Calculated properties

Within r2SCAN, the (11-23) surface of V3N2 [R-3c] is found to have a surface energy σ of 2.23 J/m2.
Within r²SCAN+rVV10, Rb2Ni9In7 [P-3m1] (remark: the magnetic order is undecided) is found to have a magnetization M of 0.14 μB per atom.
Within r2SCAN, In8RuNi15Mg8 [No. 216] is found to have a mass density of 7.54 g/cm³, an energy relative to competing phases of 26 meV per atom, an atomisation energy per atom of 3.57 eV per atom and a Fermi-level density of states of 0.52 per eV per atom.
Within HSE06, Pb2Si23O49 [No. 1] is found to have a calculated min. direct gap of 5.37 eV and a calculated band gap with SOC of 5.09 eV.